Computed values

Task: estimate the r2SCAN result for Os16Ga48O (Fmmm) (no spin).
Answer: theoretical band gap 0.00 eV

Task: estimate the HSE06 result for orthorhombic HgGaSbTe (Pmn21).
Answer: theoretical band gap 0.40 eV

Q: What does HSE06 give for Ga4GeAs2Te (I-42m)?
A: The theoretical band gap is 1.00 eV.

Q: What does HSE06 give for trigonal Na2LiCl3 (sodium lithium chloride) (P-3m1)?
A: The theoretical band gap is 6.81 eV.